DFT results

formula	symmetry	functional	calculated VBM–CBM gap [eV]
KNiRuBr6	P312	HSE06	1.94
Ce5Y3N8	R-3m, No. 166	HSE06	0.00